At the LAK on r2SCAN geometries level, an O atom (bonded to 3 Ga; 3.44 Å from the defect) at an O vacancy holding one H (charge -1; as H on metal; the missing O was bonded to 1 In and 2 Ga; nearest metals Ga at 1.6 Å, Ga at 2.0 Å, In at 2.2 Å, Ga at 3.3 Å and Ga at 3.3 Å) in a-In-Ga-O (cation ratio In:Ga = 1:5) (remark: such values missed their lab check; a learned potential made the glass; metals trap two of the electrons, and in HSE06 such forms are almost never as stable as charge +1) shows a quadrupole coupling C_Q of ¹⁷O of 5.69 MHz.
According to HISS, interstitial copper near the Si(001)/SiO₂ interface (model 2) (2.7 Å into the Si from interface 1, bonded to 1 O + 6 Si at charge +1, bonded to 1 O + 1 Si at charge -1) (remark: one site in one model; shallow levels aren't counted; includes a wider rearrangement of the stack; its depth differs with its charge) has a stable charge with the Fermi level at the VBM of Si of 1 e and a stable charge with the Fermi level at the CBM of Si of -1 e.
At the RPBE level, a single Mo adatom on Ir(111) with a quarter monolayer of S (remark: the same calculation in r2SCAN+rVV10 missed its lab check on metal adatoms; the adatom is metastable, as it's lower once it enters or rearranges the surface; the added element's arrangement is assumed) shows an adsorption energy from the free atom (negative if bound) of -4.287 eV.
At the r2SCAN on r2SCAN+rVV10 geometries level, a C atom (bonded to O and 2 C) of intact adsorbed acetylacetone (enol) on bare GaN(101̄0) surface (adsorbed at an areal density of 1.01/nm²) (remark: at best metastable, as a reacted form is lower; less sure, as electrons probably drifted into a level that the hole pulls down) shows a Bader charge of C (with the core hole, counting its charge) of -0.34 e and an adsorbate's gain of Bader electrons with the core hole (which overstates the charge transfer) of 0.38.
At the PBEsol ΔSCF on r2SCAN+rVV10 geometries level, an Al atom (bonded to 3 Cl, and to 2 F of the surface) of intact adsorbed AlCl3 on AlN(0001) with 0.75 F per top-layer Al atom (adsorbed at an areal density of 1.00/nm²) (remark: not checked against measurements; the slab has an unscreened polarization field; partly dissociated, with a bond stretched by over 18%; at best metastable, as a reacted form is lower; a bond of the surface opens) shows a core-level Al 2p3/2 binding-energy shift (relative to Al bonded to 3 Cl in gaseous AlCl3) of -0.26 eV.
At the ωB97X-D3(BJ) level, the reactant complex of the gas-phase abstraction Sc(Me-amd)3 + H → Sc(CH3NC(CH2)NCH3)(Me-amd)2 + H2 (doublet; Me-amd: N,N'-dimethylacetamidinate) shows an entropy at 298 K and 1 bar relative to the separated reactants of -62.7 J/(mol K), a total Hirshfeld charge on the first reactant's atoms of -0.02 e and a net spin population on the first reactant's atoms of 0.15.
At the RPBE ΔSCF on r2SCAN+rVV10 geometries level, a B atom (in BH2; bonded to 2 H, and to 3 Al of the surface) of the adsorbed product of the step BH3 → BH2* + H* on bare Al(111) surface (adsorbed at an areal density of 0.91/nm²) (remark: its lab check passed, but had no case like this; the product may have lower forms) shows a core-level B 1s binding energy (from the Fermi level, calibrated to one measured line) of 187.81 eV.
According to r2SCAN ΔSCF on r2SCAN+rVV10 geometries, a C atom (in CH3; bonded to 3 H, and to Ru of the surface) of the adsorbed product of the step InMe3 → InMe2* + Me* on Ru(0001)-p(2×2)-O (θ = 1/4, hcp sites) (adsorbed at an areal density of 0.99/nm²) (remark: not checked against measurements; the product may have lower forms) has a core-level C 1s binding-energy shift (relative to C bonded to 3 H and In in gaseous InMe3, after adding the adsorbate-free surface's work function) of -0.99 eV, an initial-state part of the C 1s shift (relative to C bonded to 3 H and In in gaseous InMe3, after adding the adsorbate-free surface's work function) of 1.59 eV and a final-state (screening) part of the C 1s shift (relative to C bonded to 3 H and In in gaseous InMe3, after adding the adsorbate-free surface's work function) of -2.58 eV.
According to HSE06 (partly with r2SCAN force constants) + T-matrix and Boltzmann transport, a substitutional hafnium impurity at the silicon site in β-silicon nitride (direction-averaged, defect charge -2, carrier-phonon scattering not included) (remark: the same calculation in r2SCAN missed its lab check on dopants that give free carriers; the defect's scattering is probably a little low; this method makes the pure crystal's conductivity far too high; a defect's relative effect may be much too large) has a threshold defect concentration (lowering the lattice thermal conductivity at 300 K by 10%) of 1.2e+18 cm⁻³ and a threshold defect concentration (lowering the lattice thermal conductivity at 300 K by 50%) of 1.9e+19 cm⁻³.
At the hybrid DFT (HSE06) level, Ba on Hf's site next to Nb on Hf's site in monoclinic HfO2 (P21/c) (in its lowest form at each charge) (remark: the pair may not be bound; the supercell may bias an open shell's anisotropy; not checked against measurements) shows a lowest principal value of the elastic dipole (positive if it expands the crystal) (charge -3, Fermi level at the valence band top) of 18.6 eV, a middle principal value of the elastic dipole (positive if it expands the crystal) (charge -3, Fermi level at the valence band top) of 28.2 eV and a highest principal value of the elastic dipole (positive if it expands the crystal) (charge -3, Fermi level at the valence band top) of 41.2 eV.
At the DFT (r2SCAN) level, interstitial C at the coincidence interface of B20 CoSi(001) with TiN(001) (one solute atom per 0.77 nm², with TiN strained -2.4% and -2.4% to fit a 4:9 surface-cell match at 0° rotation) (remark: not checked against measurements; an idealized interface, with no sites tried inside the TiN; r2SCAN probably overstates its magnetism; the host has moments that may be an artifact; the interface was relaxed in a higher electronic state) shows a segregation energy from an interstitial site in bulk CoSi (negative if bound) (most stable site) of -3.05 eV.
According to DFT (PBEsol), the band of the O-C stretch of CH3 bonded to O (one mode per cell) at the reacting site after the step O-H* + SiMe3(OMe) → O-SiMe2(OMe)* + CH4 on SiO₂(101) (α-cristobalite, 4.9 single silanols/nm²) (1.6 nm² per periodic cell) (remark: such values missed their lab check in r2SCAN+rVV10; the product may have lower forms) has a harmonic wavenumber of 1050 cm-1.